DFT results

Task: estimate the r2SCAN meta-GGA result for BaPr₂S₅Zn [I4/mcm, tetragonal].
Answer: phonon cut-off frequency ν_max 396 1/cm, highest zone-center longitudinal optical phonon frequency 396 1/cm, average phonon frequency ⟨ω⟩ 167 1/cm, Debye temperature from the mean phonon frequency 321 K, maximum phonon gap width Δω_max 54 1/cm and zero-point energy correction 31.1 meV/atom

Q: What does r2SCAN meta-GGA give for SrIn2SnO6 [R-3] (at 300 K)?
A: The phonon thermal conductivity along the a axis is 11 W m⁻¹ K⁻¹, the κ_lat (b axis) is 11 W m⁻¹ K⁻¹ and the κph ∥ c is 4.4 W m⁻¹ K⁻¹.